First-principles data

Calculations on a Cl atom (in Cl2H2O2W; bonded to W) of the adsorbed product of the step O-WCl3(OH)* + H2O → O-WCl2(OH)2* + HCl (earlier: WCl5 binds at O-H and loses Cl as HCl, then H2O replaces the grafted group's Cl with OH, releasing HCl) on silanol-terminated SiO2 (α-cristobalite, (101) face) with 4.9 single ≡Si–OH sites per nm² (adsorbate coverage of 0.61 per nm²) with r²SCAN ΔSCF on r²SCAN+rVV10 geometries (remark: its lab check passed, but had no case like this; the product may have lower forms) yield a core-level Cl 2p3/2 binding energy (from the vacuum level of the adsorbate-free surface, calibrated to one measured line) of 204.83 eV.
With r²SCAN ΔSCF on r²SCAN+rVV10 geometries, we obtain for a Cl atom (in Cl3Nb; bonded to Nb, and to Si of the surface; Cl-Nb 2.91 Å, Cl-surface Si 2.13 Å) of reacted NbCl5 (split into Cl3Nb (on Ni and Si), Cl (on Si) and Cl (on Ni and Si)) on clean NiSi(010) surface (indexed in Pnma with b as the shortest axis) (adsorbate coverage of 0.89 per nm²) (remark: its lab check passed, but had no case like this; the thin slab distorts; the surface is metastable, as it has a lower form; other products may be lower) a core-level Cl 2p3/2 binding energy (from the Fermi level, calibrated to one measured line) of 198.56 eV.
Calculations on a Cl atom (bonded to Si) of intact adsorbed SiH2Cl2 on pristine tungsten (110) substrate (adsorbate coverage of 0.88 per nm²) with PBEsol ΔSCF on r²SCAN+rVV10 geometries (remark: its lab check passed, but had no case like this; at best metastable, as a reacted form is lower) yield a core-level Cl 2p3/2 binding energy (from the Fermi level, calibrated to one measured line) of 199.09 eV.
Calculations on a Cl atom (bonded to P; one of 3 alike) of intact adsorbed PCl3 on Ru(0001) with a quarter monolayer of atomic oxygen adsorbed at hcp hollows in a (2×2) arrangement (adsorbate coverage of 0.99 per nm²) with r²SCAN ΔSCF on r²SCAN+rVV10 geometries (remark: its lab check passed, but had no case like this; at best metastable, as a reacted form is lower) yield a core-level Cl 2p3/2 binding energy (from the Fermi level, calibrated to one measured line) of 199.06 eV.
With r²SCAN ΔSCF on r²SCAN+rVV10 geometries, we obtain for a Cl atom (bonded to Ga of the surface; accepting an H bond from O) of reacted SiMe3Cl (split into C3H10OSi (with OH from the slab, with no bond to the surface) and Cl (on Ga)) on GaN(0001), with OH on three in four of the top Ga atoms and H2O on the rest (coverage 0.95 per nm²) (remark: its lab check passed, but had no case like this; the slab has an unscreened polarization field; the surface is metastable, as it has a lower form; the slab's own field lowers the top's lines by roughly 0.2 eV against the substrate's; other products may be lower) a core-level Cl 2p3/2 binding energy (from the vacuum level of the adsorbate-free surface, calibrated to one measured line) of 203.53 eV.
With r²SCAN ΔSCF on r²SCAN+rVV10 geometries, we obtain for a Cl atom (bonded to Hf, and to Ga of the surface) of intact adsorbed HfCl4 on pristine (010) facet of β-phase Ga2O3 (adsorbate coverage of 0.73 per nm²) (remark: its lab check passed, but had no case like this; the surface is metastable, as it has a lower form; at best metastable, as a reacted form is lower; a bond of the surface opens) a core-level Cl 2p3/2 binding energy (from the vacuum level of the adsorbate-free surface, calibrated to one measured line) of 205.29 eV.
With PBEsol ΔSCF on r²SCAN+rVV10 geometries, we obtain for a Cl atom (bonded to 2 La of the surface) of reacted SiH2Cl2 (split into ClH2Si (on La and O) and Cl (on La)) on hexagonal La2O3 with a bare (0001) surface (adsorbate coverage of 0.83 per nm²) (remark: its lab check passed, but had no case like this; other products may be lower; a little less sure, as it converged slowly) a core-level Cl 2p3/2 binding energy (from the vacuum level of the adsorbate-free surface, calibrated to one measured line) of 202.49 eV.
Calculations on a Cl atom (in BClH3N2; bonded to B; accepting an H bond from N) of the adsorbed product of the step N-BCl2* + N2H4 → N-BCl(NHNH2)* + HCl (earlier: BCl3 binds at N-H and loses Cl as HCl) on β-Si3N4(0001) with 6.0 NH2 and 6.0 NH per nm² (coverage 0.67 per nm²) with PBEsol ΔSCF on r²SCAN+rVV10 geometries (remark: its lab check passed, but had no case like this; the product may have lower forms) yield a core-level Cl 2p3/2 binding energy (from the vacuum level of the adsorbate-free surface, calibrated to one measured line) of 203.87 eV.
With PBEsol ΔSCF on r²SCAN+rVV10 geometries, we obtain for a Cl atom (in Cl3Si; bonded to Si; Cl-Si 2.09 Å; one of 2 alike) of the adsorbed product of the step N-H* + SiCl4 → N-SiCl3* + HCl on AlN(10-10), with one NH2 on each top Al and one H on each top N (coverage 1.08 per nm²) (remark: its lab check passed, but had no case like this; the product may have lower forms) a core-level Cl 2p3/2 binding energy (from the vacuum level of the adsorbate-free surface, calibrated to one measured line) of 203.08 eV.
With RPBE ΔSCF on r²SCAN+rVV10 geometries, we obtain for a Cl atom (bonded to Ge, and to Ir of the surface) of intact adsorbed GeCl4 on Ir(111), with a quarter layer of O in fcc hollows (2×2) (coverage 0.98 per nm²) (remark: its lab check passed, but had no case like this; at best metastable, as a reacted form is lower) a core-level Cl 2p3/2 binding energy (from the Fermi level, calibrated to one measured line) of 198.31 eV.
Calculations on a Cl atom (bonded to 3 Ta of the surface; one of 2 alike) of reacted HfCl4 (split into Cl2Hf (on Ta) and 2 × Cl (on Ta)) on bare θ-TaN(0001), ending in Ta (adsorbate coverage of 1.12 per nm²) with r²SCAN ΔSCF on r²SCAN+rVV10 geometries (remark: its lab check passed, but had no case like this; the surface is metastable, as it has a lower form; other products may be lower) yield a core-level Cl 2p3/2 binding energy (from the Fermi level, calibrated to one measured line) of 200.24 eV.
With RPBE ΔSCF on r²SCAN+rVV10 geometries, we obtain for a Cl atom (bonded to 3 Ni of the surface) of the adsorbed product of the step MoO2Cl2 → MoO2Cl* + Cl* on bare Ni(111) (coverage 1.20 per nm²) (remark: its lab check passed, but had no case like this; the product may have lower forms) a core-level Cl 2p3/2 binding energy (from the Fermi level, calibrated to one measured line) of 198.58 eV.